DFT results

HISS gives the (010) surface of SrI2 in Pbca (7.6 Å film) an E_vac − E_VBM of 7.41 eV. PET-MAD-S 1.6 (machine-learned potential) predicts that a neutral Ge vacancy (site 6 of 8) in TaMo2RuGe8 in Pm (24-atom cell, from the pure elements) has a ΔEf of 0.76 eV. DFT (r2SCAN) gives Cl substituting for S (next to 1 Ag, 2 Y and 1 Zr) in YAgZrS4 in Imma (1 in 16) a substitutional energy of -0.30 eV. hybrid DFT (HSE06) predicts that Al1 Ge5 Ni4 Ta2 in I4/mmm has a heat of formation of -0.13 eV/atom. PET-OMat-S (machine-learned potential) predicts that Au2 Hf1 N2 Zr5 in I4/mmm has a heat of formation of -1.01 eV/atom. BEEF-vdW predicts that substitutional silicon on the germanium site in Ge2 Pd1 Y1 Zn1 in I-4m2 (1 in 10) has a substitutional energy of -0.24 eV. DFT (r2SCAN) gives a (001)-oriented Nb1 O4 V1 surface in P2/c (10.0 Å film) a surface energy γ of 1.43 J/m2. DFT (r2SCAN) predicts that a neutral Ba vacancy (12-fold site) in Ba3Sc2O7 in I4/mmm (24-atom cell, from the pure elements) has a ΔEf of 10.44 eV. hybrid DFT (HSE06) predicts that the (110) surface of FrInO2 in I-42d (11.2 Å film) has a surface energy γ of 0.67 J/m2. DFT (LDA) predicts that the neutral tantalum vacancy (4-fold site) in Ga1 Si2 Ta5 in I4/mcm (32-atom cell) has a near-Fermi-level density of states (DOS, window half-width ≈ 0.4 eV) of 0.427 states/eV per atom. HSE06+D3(BJ) predicts that the neutral tantalum vacancy in Se5 Ta1 Te1 Zr2 in P1 (36-atom cell) has a near-Fermi-level density of states (DOS, window half-width ≈ 0.4 eV) of 0.138 states/eV per atom. HSE03 predicts that a neutral Ge-on-Si antisite in Zr2Cu2GeSiP2 in P-4m2 (32-atom cell) has a near-Fermi-level density of states (DOS, window half-width ≈ 0.4 eV) of 0.125 states/eV per atom. r²SCAN+SOC predicts that P substituting for S in Rh3Bi2S2 in I213 (1 in 8) has a near-Fermi-level density of states (DOS, window half-width ≈ 0.4 eV) of 0.538 states/eV per atom. MACE-MPA-0 (machine-learned potential) gives substitutional sulfur on the iodine site (next to 4 K and 2 Na) in I5 K3 Na2 in Immm (1 in 15) a substitutional energy of 1.85 eV. hybrid DFT (HSE06) gives URhIn in P-62m a near-Fermi-level density of states (DOS, window half-width ≈ 0.2 eV) of 0.649 states/eV per atom, a near-EF spin polarization of 11.05 % and a highest spin moment of any atom of 2.075 μ_B. DFT-PBEsol gives MnFe3 in I4/mmm (remark: doubtful) a minimum optical phonon frequency ω_min at the Γ point (imaginary modes negative) of 204.1 cm⁻¹.